Calculations on ZnAl2GeN4 [Pmn21] with r2SCANh yield a cell volume per atom of 11 Å3/atom.
Calculations on Ho3Zr2Sn3 [P63/mcm] with r2SCAN yield a density of 8.42 g/cm3, an E_hull (compound itself excluded from the hull) of 3 meV/atom and a D(EF) of 0.76 per eV per atom.